Calculated properties

Task: estimate the r2SCAN result for monoclinic BaAgAsTe3(110) (space group P2_1/m) (3.9 Å slab).
Answer: calculated bandgap 1.3 eV

Q: What does HISS give for rhombohedral CsLaTe2(11-20) (space group R3m) (4.7 Å slab)?
A: The calculated bandgap is 3.3 eV.

Task: estimate the MS-PBEl result for the (101) surface of NbAu4 (space group I4/m) (10.5 Å film).
Answer: calculated bandgap 0.0 eV

Q: What does HSEsol give for orthorhombic V11Pt(001) (space group Immm) (18.7 Å slab)?
A: The calculated bandgap is 0.0 eV.